PET-MAD-S 1.6 (machine-learned potential) run on ordered Sn0.5Ge0.5O2 (P21/c), +1.6% (001) biaxial strain, out-of-plane dimension fixed (remark: without LO-TO splitting) finished: ω_max(Γ) = 692 cm⁻¹
PBEsol run on ordered ZnSe0.5Te0.5 (P3m1) finished: harmonic average of the effective mass of holes over crystal directions = 0.203 m₀
TPSS run on ScIn3O6 (R3) finished: calculated smallest direct gap = 2.176 eV
r2SCAN run on NbV3O8 (Cm) finished: magnetic moment = 0.3 μB/atom
GW (G0W0@PBE) run on LiBeP (P4/nmm), cell parameters taken from LiBeAs finished: calculated band gap Eg = 2.0 eV
LDA run on Li5TaO5 (C2/m) finished: calculated band gap Eg = 3.7 eV
PBE run on WTiAl10 (P312) finished: formation enthalpy = -0.2 eV per atom
PBE run on B2NP (P3m1) finished: average volume per atom = 9 Å³/atom
PBE+U run on ScMnAl2O6 (Pc) finished: formation enthalpy = -3.1 eV per atom
PBE run on A-La2O3, uniaxially strained by +2% along [1-100], zero transverse strain finished: mean distance to the closest neighbouring atom = 2.461 Å, minimum first-shell distance around O = 2.390 Å, longest O–X distance (X = first-shell neighbor) = 2.798 Å
r2SCAN run on pyrite-type MgTe2, (111) biaxial strain, ε = -1.5% finished: E(ε) − E(0) = 3.816 meV atom⁻¹, average in-plane normal stress (+ tensile, − compressive) = -1.388 GPa
PBEsol run on Ti6IrAu (Pm-3) finished: unit cell dimension a = 4.998 Å, density ρ = 8.994 g/cc, mean distance to the closest neighbouring atom = 2.544 Å, minimum first-shell distance around Ti = 2.460 Å, longest Ti–X distance (X = first-shell neighbor) = 3.061 Å